DFT results

| Crystal | Space group | Case | Method | Result |
|---|---|---|---|---|
| CsHSe | P21/m | - | EV93 | ⟨ε$_{∞}$⟩ 2.758; n$_{avg}$ (long-wavelength limit, mean over directions) 1.661 |
| LaPbSbO$_{6}$ | P312, No. 149 | biaxially strained by +2% in the (11$\bar{2}$0) plane | r2SCAN meta-GGA | average volume per atom 15.2 Å³/atom |
| Hf$_{4}$AlC$_{2}$As | P$\bar{6}$m2, No. 187 | - | r2SCAN-L | ΔH$_{f}$ -0.90 eV per atom |
| Zr$_{2}$Al | I4/mcm, No. 140 | lattice fixed to that of Zr$_{2}$Si | r2SCAN meta-GGA | DOS near E$_{F}$ (about ±0.2 eV) 0.926 states/eV per atom; Drude plasma energy ħω_p averaged over directions 3.931 eV; in-plane Drude plasma frequency 3.572 eV; intraband plasma frequency ω$_{p}$ (E ∥ c) 4.564 eV; (ρλ)_avg over directions 12.53 10⁻¹⁶ Ω m²; basal-plane resistivity scaling figure of merit (ρ$_{0λ}$) 15.07 10⁻¹⁶ Ω m² |